## RhCo$_2$Ru$_2$Al$_5$ (P4/mmm)
r²SCAN results
elastic tensor component C$_{44}$: 135.3 GPa
ν$_{VRH}$: 0.248
longitudinal wave velocity of the polycrystalline aggregate: 7.137 km/s
speed of sound (shear waves, polycrystal): 4.133 km/s
Debye temperature from elastic constants: 588.3 K

## Zr$_3$Ni$_4$ (I4/mmm)
MACE-MPA-0 (machine-learned potential) results
elastic tensor component C$_{44}$: 47.92 GPa
ν$_{VRH}$: 0.312
longitudinal wave velocity of the polycrystalline aggregate: 4.796 km/s
speed of sound (shear waves, polycrystal): 2.507 km/s
Debye temperature from elastic constants: 332.2 K